DFT results

Ta<sub>2</sub>Mo [P4/mmm]; BEEF-vdW; V/N: 17.4 A^3/atom
Cu2PbGe3As6 [P1]; BEEF-vdW (remark: doubtful: it includes the strain energy of another functional's geometry); formation energy referenced to the Cc phases of CuGe<sub>2</sub>As<sub>3</sub> and CuPb<sub>2</sub>As<sub>3</sub>: 11.10 meV atom⁻¹
AlBN2 [P3m1], -0.5% biaxial strain in the (0001) plane; r²SCAN; E(ε) − E(0): 0.882 meV atom⁻¹; mean in-plane stress σ<sub>∥</sub> (positive = tensile): -2.972 GPa
TiV3CN3 [Pm-3m]; SevenNet-l3i5 (machine-learned potential) (remark: without LO-TO splitting); highest optical phonon frequency at Γ: 572 cm-1
NbMoSi<sub>4</sub>C<sub>6</sub> [P3m1]; TM; magnetic moment per atom: 0.04 μ_B/atom
K<sub>2</sub>CdTe<sub>2</sub> [Ibam]; PET-MAD-S 1.6 (machine-learned potential); lowest Γ-point phonon frequency excluding acoustic modes (imaginary reported as negative): 47.98 cm-1
La2AsSe [P4/mmm]; HISS; C13: 23.48 GPa; C33: 182.9 GPa; C44: 30.75 GPa; Poisson's ratio (Voigt–Reuss–Hill average): 0.252; aggregate compressional wave velocity V<sub>P</sub>: 4.674 km/s; shear sound speed (polycrystalline): 2.693 km/s
W<sub>4</sub>Si<sub>3</sub>C [Fmm2]; PET-MAD-S 1.6 (machine-learned potential); bulk modulus K: 220 GPa
ilmenite LiNbO<sub>3</sub>, (0001) in-plane biaxial strain of -0.5%; HSE06; theoretical band gap: 5.51 eV; vs lab value: unstrained LiNbO3 (trigonal, R3c): band gap = 4.2 eV (single crystal)
Hf<sub>5</sub>ZrAs<sub>8</sub> [I-4]; PBEsol; aggregate compressional wave velocity V<sub>P</sub>: 4.706 km/s; shear sound speed (polycrystalline): 2.655 km/s; Debye temperature Θ<sub>D</sub> from the average sound velocity: 332.2 K
Zr<sub>6</sub>PtBiSb [P-6]; SevenNet-l3i5 (machine-learned potential); Voigt–Reuss–Hill shear modulus: 27.32 GPa; modulus of elasticity (Hill average): 75.66 GPa; ω<sub>max</sub>(Γ) of the simulation cell: 205.1 cm-1; formation energy referenced to the P-62m phases of Zr<sub>6</sub>PtSb<sub>2</sub> and Zr<sub>6</sub>PtBi<sub>2</sub>: -5.221 meV atom⁻¹; Poisson's ratio (Voigt–Reuss–Hill average): 0.385; aggregate compressional wave velocity V<sub>P</sub>: 4.083 km/s
Ca<sub>2</sub>CuNiGe<sub>2</sub> [P-4m2]; HISS; V/N: 19.7 A^3/atom
Mg<sub>2</sub>CdHgSe<sub>4</sub> [I-4]; SevenNet-0 (machine-learned potential); V/N: 28.7 A^3/atom
Li4RaSb2 [R-3m], +1% biaxial strain in the (0001) plane; HSEsol; V/N: 25.3 A^3/atom
V<sub>3</sub>Se [Pm-3n]; HSE03; D(E) averaged from about 0.2 eV below to about 0.2 eV above E<sub>F</sub>: 0.524 states/eV per atom
In4S4TeSe [Imm2]; r2SCAN+D3(BJ); ω<sub>max</sub>(Γ) of the simulation cell: 352.2 cm-1; formation energy referenced to the I41md phases of In<sub>2</sub>S<sub>2</sub>Te and In<sub>2</sub>S<sub>2</sub>Se: 0.935 meV atom⁻¹